Simulation summary

single molybdenum adatom on Mo(110) under a 1.5% biaxial tensile strain by r²SCAN+rVV10 → distance to the nearest Mo atom (at its lowest site) 2.39 Å, height above the clean surface's outermost atom (at its lowest site) 1.78 Å, Bader charge (at its lowest site) -0.13 e, magnitude of its Hirshfeld spin moment (at its lowest site) 0.00 μB